Simulation summary

We ran r²SCAN+rVV10 on the etch step (*O)2SiF2 + H2O(g) → (*O)SiF2(OH) + *OH (H2O breaking the Si-O back bond; once the site has reacted with 1 HF) on (10-10) face of α-quartz SiO₂ carrying 7.6 vicinal silanol groups per nm² (simulation box with 1.31 nm² in-plane area) and found that its vacuum-referenced highest occupied eigenvalue of the slab prior to the step is -8.29 eV, its slab LUMO energy vs. vacuum before the reaction step is -2.08 eV and its change in outward dipole moment per cell from the initial surface to the transition state is -0.11 e Å.